Simulation summary

When Ru5Rh3 [Amm2] is calculated with r²SCAN, the electronic DOS in a window of about ±0.2 eV centered on the Fermi energy is 0.975 states/eV per atom.